Simulation summary

With DFT-PBEsol, we obtain for Ar randomly substituted for Ru in elemental ruthenium (Ru) [P6_3/mmc, No. 194] (c = 3.1/100 per lattice site) a smallest nearest-neighbour separation between argon atoms of 2.52 Å, a shortest Ar–Ru distance of 2.43 Å and a smallest nearest-neighbour separation between ruthenium atoms of 2.47 Å.